DFT results

We ran LAK on r2SCAN geometries on an O atom (bonded to 4 In; 3.49 Å from the defect) at interstitial H (charge -1; as a hydroxyl; nearest metals In at 2.6 Å, Ga at 2.7 Å, In at 2.7 Å, In at 3.1 Å and Zn at 3.2 Å) in amorphous oxide with a metal composition of In:Ga:Zn = 10:1:1 (remark: such values missed their lab check; a learned potential made the glass; metals trap two of the electrons, and in HSE06 such forms are almost never as stable as charge +1; includes a lasting rearrangement of the glass; the sign means little, as η is near 1) and found that its C_Q (e²qQ/h) of ¹⁷O is -1.58 MHz.

We ran optB88-vdW//rev-vdW-DF2 on PtSi(011) (Si termination, axes b < a < c) with a SiH adlayer (A = 1.58 nm²) (remark: not checked against measurements) and found that its average formation energy per adsorbate with respect to SiH$_{4}$ and H$_{2}$ gases, 12.0 adsorbates/nm² is -0.23 eV.